{"formula": "tetragonal WTa8", "sg": "I4/mmm", "case": "H_{i} (q = 0), 27 atoms per supercell", "xc": "r2SCAN", "max. displacement of host atoms [Å]": 0.064}
{"formula": "orthorhombic InHf3N", "sg": "Cmcm", "case": "V_{In} (q = 0), 30 atoms per supercell", "xc": "HSE06", "electronic DOS in a window of about ±0.4 eV centered on the Fermi energy [states/eV per atom]": 0.414}
{"formula": "monoclinic Pt4Sr3Ge2", "sg": "C2/m", "xc": "r2SCAN", "electronic DOS in a window of about ±0.2 eV centered on the Fermi energy [states/eV per atom]": 0.393}
{"formula": "rhombohedral Co3Fe2", "sg": "R-3m", "xc": "MACE-MPA-0 (machine-learned potential)", "remark": "not the ground state", "cell volume per atom [Å3/atom]": 11.5}
{"formula": "hexagonal Hf5Si3", "sg": "P63/mcm", "case": "Co_{Si}, 1 out of 12", "xc": "HISS", "electronic DOS in a window of about ±0.4 eV centered on the Fermi energy [states/eV per atom]": 0.423}
{"formula": "trigonal In3B3P5As", "sg": "P3m1", "case": "Al_{In} (site 2 of 3), 1 out of 9", "xc": "PET-OMat-S (machine-learned potential)", "ΔE_sub [eV]": -1.47}
{"formula": "rhombohedral Zn3Si3WO12", "sg": "R3", "case": "Ga_{Si}, 1 out of 6", "xc": "EV93", "net spin magnetic moment per cell [μ_B]": 1, "largest atomic spin magnetic moment [μ_B]": 0.488}
{"formula": "tetragonal AlGa2Ir3", "sg": "P4/mmm", "xc": "PBEsol", "cell volume per atom [Å3/atom]": 13.6}
{"formula": "tetragonal PdSrP(100)", "sg": "I41md", "case": "t_film = 6.3 Å", "xc": "r2SCAN+SOC", "electronic DOS in a window of about ±0.2 eV centered on the Fermi energy [states/eV per atom]": 0.685}
{"formula": "orthorhombic dititanium carbide(100)", "sg": "Pnma", "case": "t_film = 19.8 Å", "xc": "PBEsol", "work function φ [eV]": 2.78}
{"formula": "tetragonal InBa2O3F(100)", "sg": "P4/nmm", "case": "t_film = 6.2 Å", "xc": "r2SCAN", "ionisation energy [eV]": 4.29}
{"formula": "tetragonal Sr3BaSb2O", "sg": "I4mm", "xc": "TASK", "effective mass of electrons [m0]": 0.27}
{"formula": "hexagonal dinickel silicide", "sg": "P-62m", "xc": "r2SCAN", "electronic DOS in a window of about ±0.2 eV centered on the Fermi energy [states/eV per atom]": 0.337}
{"formula": "ZnMg2Si", "case": "(010)-oriented film, ca. 8 Å thick, in the ordered crystal's own setting, outermost Mg sites occupied by Ca", "xc": "r2SCAN", "electronic DOS in a window of about ±0.2 eV centered on the Fermi energy [states/eV per atom]": 0.442}
{"formula": "monoclinic In5Ni6Mg(100)", "sg": "C2/m", "case": "t_film = 6.5 Å", "xc": "r2SCAN", "γ_surf [J/m²]": 1.08}
{"formula": "cubic Ga2Ti6C(111)", "sg": "Fm-3m", "case": "t_film = 4.7 Å", "xc": "r2SCAN", "electronic DOS in a window of about ±0.2 eV centered on the Fermi energy [states/eV per atom]": 0.682, "spin polarization near the Fermi level [%]": 28.78, "largest atomic spin magnetic moment [μ_B]": 0.889}
{"formula": "rhombohedral Ge6C", "sg": "R3m", "case": "V_{Ge} (q = 0) (site 2 of 12), 42 atoms per supercell", "xc": "HSE12s", "electronic DOS in a window of about ±0.4 eV centered on the Fermi energy [states/eV per atom]": 0.156}
{"formula": "cubic MgBa2H6", "sg": "Fm-3m", "case": "Sb_{Mg}, 1 out of 8", "xc": "r2SCAN+D3(BJ)-ATM", "computed largest eigenvalue gap in the neighborhood of the Fermi level [eV]": 1.347, "computed gap between the highest occupied and lowest unoccupied levels [eV]": 0.420}
{"formula": "MgLaZn", "sg": "P-62m", "xc": "r2SCAN", "cell volume per atom [Å3/atom]": 25.3}
{"formula": "monoclinic Zn4Cd2S5Se", "sg": "Pm", "xc": "HSE06", "computed largest eigenvalue gap in the neighborhood of the Fermi level [eV]": 2.602, "computed gap between the highest occupied and lowest unoccupied levels [eV]": 2.602}
{"formula": "monoclinic Ag5Pd2La4(100)", "sg": "P2/m", "case": "t_film = 14.8 Å", "xc": "r2SCAN+SOC", "remark": "doubtful: it includes the strain energy of another functional's geometry", "γ_surf [J/m²]": 0.88}
{"formula": "AuSn", "case": "(110)-oriented film, film thickness ~15 Å", "xc": "LDA", "work function φ [eV]": 4.53}
{"formula": "monoclinic BiTeS(010)", "sg": "C2/m", "case": "t_film = 4.3 Å", "xc": "PBEsol", "avg. NN distance r_NN [Å]": 2.598, "geometric slab thickness excluding atomic radii [Å]": 3.135, "shortest nearest-neighbor distance [Å]": 2.519}
{"formula": "Ba5Sr4Mg", "sg": "P4/mmm", "case": "(110) surface, 12.3 Å film", "xc": "HSE06", "computed energy band gap [eV]": 0.00}
{"formula": "orthorhombic In3AgAu12", "sg": "Amm2", "case": "Au_{In} (q = 0) (site 2 of 2), 32-atom supercell, elemental reference states", "xc": "r2SCAN+SOC", "remark": "doubtful: it includes the strain energy of another functional's geometry", "defect formation enthalpy ΔH_f [eV]": 0.59}
{"formula": "trigonal TeAsCl", "sg": "P3m1", "case": "nanosheet, layer count 3", "xc": "LDA+SOC", "remark": "doubtful", "work function φ [eV]": 3.67}
{"formula": "monoclinic NbTaO5(010)", "sg": "P21/m", "case": "t_film = 5.7 Å", "xc": "PBEsol", "γ_surf [J/m²]": 0.72}
{"formula": "Hf4Zr2VSb2", "sg": "Amm2", "xc": "r2SCAN", "formation energy per atom [eV/atom]": -0.39}
{"formula": "monoclinic Hf2Se3", "sg": "P21/m", "xc": "PET-OMAD-S (machine-learned potential)", "formation energy per atom [eV/atom]": -1.28}
{"formula": "Mo3NbS8", "case": "V_{Mo} (q = 0) (site 3 of 3) in a sheet, 36 atoms per supercell", "xc": "HSE06", "electronic DOS in a window of about ±0.4 eV centered on the Fermi energy [states/eV per atom]": 0.278}
{"formula": "cubic GaCuZr", "sg": "F-43m", "xc": "r2SCAN-L", "electronic DOS in a window of about ±0.4 eV centered on the Fermi energy [states/eV per atom]": 0.222}
{"formula": "tetragonal Y3Si2", "sg": "P4/mbm", "xc": "LDA", "electronic DOS in a window of about ±0.4 eV centered on the Fermi energy [states/eV per atom]": 0.856}